Computed values

compound	symmetry	case	method	remark	result
one Y atom on free-standing monolayer InSe with one Se vacancy in the upper face	-	-	RPBE on r²SCAN+rVV10 geometries	the same calculation in r2SCAN+rVV10 missed its lab check; may not be converged	saddle-point energy for permeation relative to the free atom -2.28 eV; transition-state energy for passing through the sheet, relative to an adatom on the pristine sheet 0.75 eV
clean RuAl(110) surface	-	ordered monolayer of the thiol C2H6S (R-SH → RS* + ½ H2, R = ethyl)	BEEF-vdW on rev-vdW-DF2 geometries	this kind of calculation missed its lab check; r2SCAN+rVV10's magnetism here may be an artefact	SAM packing density with the lowest energy per adsorbate (3.19 vs 3.99 vs 5.32) 3.99 molecules/nm²
rutile GeO2	#136	C_O defect	r2SCAN	-	shortest C–O bond length, q = +6 1.26 Å; off-centre displacement of the C atom at charge +6 1.64 Å; shortest C–O bond length, q = +4 1.40 Å; off-centre displacement of the C atom at charge +4 1.85 Å
Ir(Me-amd)(CO)2 adsorbed on Ir(111) precovered with 6.2 CH3 per nm²	-	1.61 nm² cell, Me-amd: N,N'-dimethylacetamidinate	optB88-vdW//rev-vdW-DF2	the same calculation in rev-vdW-DF2 missed its lab check on clean surfaces	Ead (negative = bound) -1.80 eV; change in adsorbate binding energy from the clean surface (positive = weakened, negative = strengthened) 1.56 eV
free-standing θ-Al2O3(010) slab (C2/m) with 10 cation layers	-	planes indexed using lattice constants 11.8, 2.9, 5.6 Å, after adsorption of 3 H2O on each face of the 64 Å² cell	r²SCAN+rVV10	not checked against measurements	average bond length of surface OH bridging 2 metal atoms 1.85 Å; mean Bader charge qB of surface OH species shared by 2 metal centres -0.87 e
amorphous indium-gallium oxide (1:1 In:Ga)	-	In atom (bonded to 6 O; 3.92 Å from the defect) at interstitial H (charge -1; as H on metal; nearest metals Ga at 1.5 Å, Ga at 1.7 Å, Ga at 2.9 Å, In at 3.0 Å and In at 3.3 Å)	HSE06 on r²SCAN geometries	such values missed their lab check, which had only other elements; a learned potential made the glass; usually not the lowest form at this charge	¹¹⁵In quadrupolar coupling constant C_Q 163 MHz
a single Mn adatom on Ta(110)	-	unreacted with the surface	PBEsol	the same calculation in r2SCAN+rVV10 missed its lab check	binding energy relative to the free atom (positive = bound) 3.81 eV
three-step thermal ALD of CoSi2 with Co2(CO)8, SiCl4 and H2 pulses, in that order, on CoSi2(110) with mixed Co–Si termination	-	doses: 10 Pa for 2 s then 100 Pa for 10 s then 100 Pa for 10 s, with 5 s purges	a mean-field microkinetic model on RPBE//rev-vdW-DF2 (worse than guessing on published processes)	this model missed its lab check; growth from the precursor alone may be false; the model has no sink for the precursor's carbon, so any that stays limits growth; unlimited, CVD-like growth from an endless supply of gas, off the film's composition	net GPC (Co, 400 °C) 1.1 atoms/nm²; net GPC (Si, 400 °C) 0.00 atoms/nm²